First-principles data

At the vdW-DF-C09 level, Lu6Te2S (C2/m) shows a DOS near E_F (about ±0.2 eV) of 1.102 states/eV per atom.